Simulation summary

[r2SCAN] Ba(O2)2 in C2/c: E_f = -1.2 eV atom⁻¹
[vdW-DF-cx] SiTe in Cmc21: E_f = 0.0 eV atom⁻¹
[r2SCAN] Hg2BeTe3 in Imm2: E_f = -0.3 eV atom⁻¹
[r2SCANh] Sr2Zn3(PO4)2(TeO3)2 in P21/c: E_f = -2.2 eV atom⁻¹
[r2SCAN+rVV10] La3YO in Pm-3m: E_f = -1.3 eV atom⁻¹
[HSE06+D3] ZnAlON in #26: E_f = -1.6 eV atom⁻¹
[r2SCAN] BaFe2OS2 in #59: E_f = -1.5 eV atom⁻¹
[r2SCAN] LiBaYTe3 in #63: E_f = -1.7 eV atom⁻¹